Calculated properties

Crystal & Symmetry & System & Functional & Remark & Result \\
\hline
orthorhombic VNb₄Ge & Amm2, No. 38 & - & r²SCAN & - & density of states N(E) averaged over approximately E_F ± 0.4 eV 0.903 states/eV per atom; maximum phonon frequency at Γ (simulation cell) 260.9 cm^-1 \\
monoclinic Au₆Sb₃TeSe₂ & Cm, No. 8 & - & N12 & - & density of states N(E) averaged over approximately E_F ± 0.4 eV 0.401 states/eV per atom \\
tetragonal TaSrO₃ & P4/mbm, No. 127 & - & PBEsol & - & density of states N(E) averaged over approximately E_F ± 0.4 eV 0.233 states/eV per atom; Voigt–Reuss–Hill shear modulus 85.73 GPa; aggregate Young's modulus Y (VRH) 222.7 GPa; elastic tensor component C11 263.7 GPa; elastic tensor component C12 144.0 GPa; elastic tensor component C13 110.8 GPa \\
orthorhombic Cu₂CaSi₂N & Fmmm, No. 69 & - & PBEsol & - & density of states N(E) averaged over approximately E_F ± 0.4 eV 0.273 states/eV per atom \\
monoclinic Ag₄V & C2/m, No. 12 & - & PBEsol & - & density of states N(E) averaged over approximately E_F ± 0.4 eV 0.735 states/eV per atom; Voigt–Reuss–Hill shear modulus 44.28 GPa; aggregate Young's modulus Y (VRH) 118.3 GPa; maximum phonon frequency at Γ (simulation cell) 205.0 cm^-1; maximum local spin moment 2.407 Bohr magnetons; ν_H 0.336 \\
TaPtS3Se & Pm & - & rVV10 & - & density of states N(E) averaged over approximately E_F ± 0.4 eV 0.402 states/eV per atom; maximum phonon frequency at Γ (simulation cell) 379.5 cm^-1 \\
rhombohedral Ge₂SiC & R3m, No. 160 & - & HSE06 & - & density of states N(E) averaged over approximately E_F ± 0.4 eV 0.054 states/eV per atom \\
trigonal Mo₂Ti₂S₅Te₃ & P3m1, No. 156 & - & HSE06+D3(BJ) & - & density of states N(E) averaged over approximately E_F ± 0.4 eV 0.215 states/eV per atom; Voigt–Reuss–Hill shear modulus 25.64 GPa; aggregate Young's modulus Y (VRH) 66.46 GPa; elastic tensor component C11 116.2 GPa; elastic tensor component C12 64.68 GPa; elastic tensor component C13 18.16 GPa \\
orthorhombic Ni₂SmP₂ & Fmmm, No. 69 & (001) plane strained biaxially by +3% & HSE03 & - & density of states N(E) averaged over approximately E_F ± 0.4 eV 0.448 states/eV per atom; maximum local spin moment 5.237 Bohr magnetons \\
tetragonal Zn₄Au₂Pt₃Rh₃ & I4/mmm, No. 139 & - & r2SCAN-L & - & density of states N(E) averaged over approximately E_F ± 0.4 eV 0.676 states/eV per atom \\
antiperovskite InCo₃N & - & - & GAM & - & density of states N(E) averaged over approximately E_F ± 0.4 eV 0.812 states/eV per atom; spin polarization near E_F -69.32 %; maximum local spin moment 1.136 Bohr magnetons \\
orthorhombic Co₃Ta & Fmmm, No. 69 & - & PBEsol & doubtful: it relaxed to a cell whose proportions differ from the given one's by over 8% & density of states N(E) averaged over approximately E_F ± 0.4 eV 1.209 states/eV per atom; spin polarization near E_F -28.43 %; maximum local spin moment 0.907 Bohr magnetons \\